Rb₂Ge₂S₅ [C2/c] was studied in HSE06, where its calculated smallest direct gap equals 3.58 eV.

Within HSE06, CaSc₄Al₆O₁₆ [C2/m] is found to have a calculated smallest direct gap of 6.06 eV.

Li₂SiH₆ [P4₂/mnm] was studied in r²SCAN, where its calculated smallest direct gap equals 3.19 eV.

Within PBEsol, Rb₂CuVTe₂Se₂ [C2/c] is found to have a calculated smallest direct gap of 0.95 eV.